Simulation summary

Q: What does HSE06+D3 give for a two-dimensional structure of Hf₂ZrTiS₈ (Pm, no. 6) (1 layer)?
A: The ⟨dNN⟩ is 2.488 angstrom, the out-of-plane distance between the outermost atoms is 2.946 angstrom, the cell length a is 3.581 angstrom and the lattice parameter b is 12.39 angstrom.

Q: What does PBEsol give for NaAgCdSe₂(112̄0) (P3m1, no. 156) (6.5 Å film)?
A: The ⟨dNN⟩ is 2.632 angstrom, the separation of the film's two opposite outermost atomic planes is 5.053 angstrom and the shortest interatomic distance is 2.522 angstrom.

Task: estimate the r²SCAN result for W₂Al₅(1 0 0) (P4/mbm, no. 127) (13.7 Å film).
Answer: ⟨dNN⟩ 2.654 angstrom, separation of the film's two opposite outermost atomic planes 12.74 angstrom and shortest interatomic distance 2.578 angstrom

Task: estimate the r²SCAN result for TlSe-type InGaTe₂(1 0 0) (I4/mcm, no. 140) (8.3 Å film).
Answer: ⟨dNN⟩ 2.820 angstrom, separation of the film's two opposite outermost atomic planes 7.119 angstrom and shortest interatomic distance 2.612 angstrom